Computed values

Calculations on the gas-phase dissociation TaCl4(acac)⁻ → TaCl4 + acac⁻ (acac: acetylacetonato) with ωB97M-V//ωB97X-D3(BJ) (remark: not checked against measurements) yield a dissociation energy at 0 K of 3.77 eV.

With ωB97M-V//ωB97X-D3(BJ), we obtain for the gas-phase dissociation TeCl(SMe)⁺ → Te(SMe) + Cl⁺ (remark: not checked against measurements) a dissociation energy at 0 K of 7.26 eV.

With ωB97M-V//ωB97X-D3(BJ), we obtain for the gas-phase reaction ReCl2⁻ → ReCl⁻ + Cl (remark: not checked against measurements) a dissociation energy at 0 K of 5.14 eV.

Calculations on the gas-phase dissociation ZnMe(SiMe3)⁺ → ZnMe + SiMe3⁺ with ωB97M-V//ωB97X-D3(BJ) (remark: not checked against measurements) yield a dissociation energy at 0 K of 1.28 eV.